Calculated properties

[r2SCAN] ZnGaInO4 in P2/m, no. 10, Ga_{i}, cation-ordered structure, total magnetic moment 1 μB for q = +2 and 0 μB for q = +1, metastable configuration at q = +2 (remark: one charge is never the lowest (negative U); the same atoms are lower as another defect): mass-weighted displacement ΔQ between the charge states (+2/+1) = 1.48 amu^½ Å, largest displacement of an atom between the charge states (+2/+1) = 0.10 Å
[r2SCAN] 4H-SiC in P63mc, no. 186, P_{Si}–H_{i} complex, hexagonal Si site, spin moment 1 μB in charge state +1 and 0 μB in charge state 0, metastable in charge state 0 (remark: one charge is never the lowest (negative U)): mass-weighted displacement ΔQ between the charge states (+1/0) = 1.22 amu^½ Å, largest displacement of an atom between the charge states (+1/0) = 0.19 Å
[DD-r²SCAN] monoclinic HfO2 in P21/c, Co on Hf's site, net spin 2 μB at charge +1 and 3 μB at charge 0, in a metastable form at charge 0 (remark: the same atoms are lower as another defect; the spin is unsure; a lower electronic state was found): mass-weighted displacement ΔQ between the charge states (+1/0) = 2.19 amu^½ Å, largest displacement of an atom between the charge states (+1/0) = 0.22 Å
[r2SCAN] diamond cubic Si in Fd-3m, no. 227, V_{Si}, spin state with total moment 0 μB for defect charge 0 and 1 μB for defect charge -1 (remark: the spin is unsure): mass-weighted displacement ΔQ between the charge states (0/-1) = 2.57 amu^½ Å, largest displacement of an atom between the charge states (0/-1) = 0.19 Å
[HSE06] beta-Si3N4, Rh_{i}, spin state with total moment 1 μB for defect charge -2 and 0 μB for defect charge -3 (remark: one charge is never the lowest (negative U); the same atoms are lower as another defect): mass-weighted displacement ΔQ between the charge states (-2/-3) = 1.65 amu^½ Å, largest displacement of an atom between the charge states (-2/-3) = 0.22 Å
[DD-r²SCAN] α-quartz SiO2 in P3221, no. 154, Te_{O}, overall spin moment 2 μB when the defect charge is +2, 1 μB when it is +1, metastable arrangement when it is +2: mass-weighted displacement ΔQ between the charge states (+2/+1) = 9.48 amu^½ Å, largest displacement of an atom between the charge states (+2/+1) = 1.14 Å
[HSE06] wurtzite GaN in P63mc, no. 186, Ni_{i}, spin state with total moment 2 μB for defect charge +2 and 1 μB for defect charge +1: mass-weighted displacement ΔQ between the charge states (+2/+1) = 4.78 amu^½ Å, largest displacement of an atom between the charge states (+2/+1) = 0.49 Å
[HISS] zinc-blende SiGe in F-43m, Pt on Si's site, an ordered alloy, net spin 2 μB at charge 0 and 1 μB at charge -1 (remark: the same atoms are lower as another defect; the spin is unsure): mass-weighted displacement ΔQ between the charge states (0/-1) = 3.34 amu^½ Å, largest displacement of an atom between the charge states (0/-1) = 0.16 Å
[HSE06] alpha-Al2O3 in R-3c, no. 167, Ru_{i}, spin state with total moment 0 μB for defect charge +2 and 1 μB for defect charge +1: mass-weighted displacement ΔQ between the charge states (+2/+1) = 1.62 amu^½ Å, largest displacement of an atom between the charge states (+2/+1) = 0.20 Å